Simulation summary

Cu2 Si2 Y1 in I4/mmm, r2SCAN-optimized geometry / DFT-r2SCAN / ⟨v_F⟩ 8.34 ×10⁵ m/s
the reaction tmeda* → CH3N(CH2)CH2CH2N(CH3)CH3* + H* on Al/Ni-terminated NiAl(110), tmeda: tetramethylethylenediamine / RPBE//rev-vdW-DF2 (remark: the reactant is unbound in this method, so this means little) / activation energy from the adsorbed reactant 1.46 eV
InAl7N8 in Cm, interstitial Li, an ordered alloy, with the pure elements as reservoirs / r2SCAN with HSE06 band edges (remark: a lower state may be missing; not checked against measurements) / E_form (E_F at midgap) 0.47 eV / stable charge state q at midgap E_F 1 e
gas-phase reaction SbH2(SMe) → SbH + MeSH / ωB97M-V//PBE0-D3(BJ) (remark: not checked against measurements; the products need a change of spin) / enthalpy of activation, ΔH‡, at T = 298 K for one step 158.7 kJ mol⁻¹ / one-step activation free energy at 298 K and 1 bar 157 kJ mol⁻¹ / one-step activation free energy at 500 K and 1 bar 156 kJ mol⁻¹ / one-step activation free energy at 700 K and 1 bar 156 kJ mol⁻¹